Computed values

- TmPdIn in P-62m: r2SCAN shear modulus 32.2 GPa, Young's modulus 87.4 GPa, ν 0.36, D_calc 10.3 g/cm3, bulk modulus (K) 99.4 GPa, universal anisotropy index A^U 0.67
- Th2Ta2O9 in C2221: r2SCAN shear modulus 78.8 GPa, Young's modulus 208 GPa, ν 0.32, D_calc 9.60 g/cm3, bulk modulus (K) 190 GPa, universal anisotropy index A^U 0.41
- SnAu4Mn in P4/mmm: r2SCAN shear modulus 23.9 GPa, Young's modulus 67.1 GPa, ν 0.40, D_calc 14.4 g/cm3, bulk modulus (K) 113 GPa, universal anisotropy index A^U 2.5
- AlAgY2 in Pmma: r2SCAN shear modulus 30.0 GPa, Young's modulus 78.6 GPa, ν 0.31, D_calc 5.48 g/cm3, bulk modulus (K) 67.9 GPa, universal anisotropy index A^U 0.97
- Mo2W3V in Cmmm: r2SCAN shear modulus 132 GPa, Young's modulus 343 GPa, ν 0.30, D_calc 14.3 g/cm3, bulk modulus (K) 284 GPa, universal anisotropy index A^U 0.13
- Al2Mg4Y in Cmmm: r2SCAN shear modulus 29.7 GPa, Young's modulus 74.7 GPa, ν 0.26, D_calc 2.53 g/cm3, bulk modulus (K) 51.4 GPa, universal anisotropy index A^U 0.98
- Y2AsSe in R-3m: r2SCAN shear modulus 52.5 GPa, Young's modulus 129 GPa, ν 0.23, D_calc 5.65 g/cm3, bulk modulus (K) 80.9 GPa, universal anisotropy index A^U 0.80
- IrMg3Sc3Ge2 in P-62m: r2SCAN shear modulus 55.2 GPa, Young's modulus 137 GPa, ν 0.24, D_calc 5.28 g/cm3, bulk modulus (K) 87.0 GPa, universal anisotropy index A^U 0.26
- InBiS2 in P2_1/m: r2SCAN+rVV10 shear modulus 15.8 GPa, Young's modulus 42.7 GPa, ν 0.35, D_calc 6.10 g/cm3, bulk modulus (K) 43.8 GPa, universal anisotropy index A^U 9.0
- Sr2IrTaO6 in Fm-3m: r2SCAN shear modulus 85.0 GPa, Young's modulus 223 GPa, ν 0.31, D_calc 8.42 g/cm3, bulk modulus (K) 197 GPa, universal anisotropy index A^U 1.3
- Al4Nb3Ti in Pmn2_1: r2SCAN shear modulus 77.4 GPa, Young's modulus 197 GPa, ν 0.27, D_calc 5.44 g/cm3, bulk modulus (K) 144 GPa, universal anisotropy index A^U 0.09
- Zn2Ag2La3Si4 in Immm: r2SCAN shear modulus 59.4 GPa, Young's modulus 144 GPa, ν 0.22, D_calc 6.23 g/cm3, bulk modulus (K) 84.4 GPa, universal anisotropy index A^U 0.10